Simulation summary

| compound | case | functional | remark | C_Q (e²qQ/h) of ⁷¹Ga [MHz] |
|---|---|---|---|---|
| a-InGaZnO4 (cooling rate 270 K/ps) | Ga atom (bonded to 4 O at 1.82 to 1.89 Å) (the highest in coupling of 3 such), quenched sample no. 6, free of defects | r²SCAN with semicore states | such values missed their lab check; a learned potential made the glass | 34.1 |
| amorphous Ga2O3 (a-Ga2O3) | Ga atom (bonded to 5 O at 1.88 to 1.97 Å), quenched sample no. 2, free of defects | r²SCAN with semicore states | such values missed their lab check; a learned potential made the glass | 22.0 |
| amorphous oxide with a metal composition of In:Ga:Zn = 1:3:2 | Ga atom (bonded to 4 O at 1.82 to 1.86 Å) (the highest in coupling of 3 such), quenched sample no. 7, free of defects | HSE06 on r²SCAN geometries | such values missed their lab check; a learned potential made the glass | 11.6 |
| amorphous oxide with a metal composition of In:Ga:Zn = 2:3:1 | Ga atom (bonded to 4 O at 1.79 to 1.90 Å), quenched sample no. 2, free of defects | HSE06 on r²SCAN geometries | such values missed their lab check; a learned potential made the glass | 22.9 |